DFT results

At the r2SCAN meta-GGA level, ordered Sr$_{0.5}$Ca$_{0.5}$SnO$_3$ (R-3) shows a bulk modulus B of 129 GPa.
According to DFT (PBEsol), zinc-blende GaAs (F-43m) (temperature: 300) has a κ$_L$ along the c axis at 300 K from the phonon BTE with PBEsol of 38.06 W/m·K. In the lab, GaAs (F-43m) shows a thermal conductivity of 0.46 W/(cm K), or 46 W/(m K) (300 K).
According to phonons at Γ and the response to a field (r2SCAN), CaLa$_2$C$_6$ (P2$_1$/c) (temperature: 900, bands: hse06, carriers: electrons, doping: 19) has an AMSET input static dielectric constant ε$_0$ of 30.9 and an effective PO phonon energy ħω_PO of 34 meV.
According to r2SCAN+rVV10, KTlIn$_2$TeSe$_3$ (P2$_1$) has a density of 5.95 g/cm3, a decomposition energy (negative if stable) of 11 meV/atom and an E$_{coh}$ of 3.23 eV/atom.
According to HSE06 hybrid DFT, Rb$_6$In$_3$As$_5$ (Cmce) has a calculated band gap of 1.11 eV.
According to HSEsol, Ag$_2$Hg$_3$Ga$_2$S$_2$Cl$_6$ (P-1) has a calculated band gap of 3.08 eV.
According to r2SCAN meta-GGA, CaFe2As2 (I4/mmm) has a net spin moment of 0.00 μ_B/atom.
At the r2SCAN meta-GGA level, AuSbS2 (P3121) shows a calculated band gap of 0.33 eV.
According to r2SCAN+rVV10, CaSbS$_2$F (Pca2$_1$) has a bulk modulus B of 32 GPa.
According to r2SCAN meta-GGA, a (01-12) slab of Hf$_3$O (R-3c) has a workfunction of 3.75 eV.
At the r2SCAN meta-GGA level, chalcopyrite BeCN$_2$ (I-42d) shows a G-modulus of 308 GPa and a tensile modulus of 706 GPa.
At the r2SCAN+rVV10 level, a (0001) slab of NaIrSe$_2$ (P-3m1) shows a surface formation energy of 0.71 J/m².
At the r2SCAN meta-GGA level, ordered Sc$_{0.2}$Al$_{0.8}$TiN$_2$ (P3m1) shows a G-modulus of 151 GPa and a tensile modulus of 376 GPa.
According to r2SCAN meta-GGA, LuCuO$_2$ (P6$_3$/mmc) has a κ$_L$ along a at 300 K (BTE, r2SCAN) of 17.83 W/m·K, a b-axis κ$_l$ at T = 300 K obtained by solving the BTE with the r²SCAN functional of 17.83 W/m·K, a lattice thermal conductivity along the c axis at 300 K (BTE, r2SCAN) of 23.91 W/m·K, a Λ$_{50}$ at 300 K (phonon BTE, r2SCAN) of 211.2 nm, a lattice contribution to the thermal conductivity at 300 K (directional average, single isotope per element, r2SCAN + BTE) of 20.09 W/m·K and a 4ph scattering rate Γ$_{4ph}$ normalised by the total rate for heat-carrying modes at 300 K (BTE with r2SCAN force constants) of 11.6 %.
At the HSE06 hybrid DFT level, CsGaSO3Cl3F (P1) shows a calculated lowest direct bandgap of 6.25 eV.
According to r2SCAN+rVV10, InPb$_3$Bi (Cm) has an atomic volume of 30.0 Å³ per atom.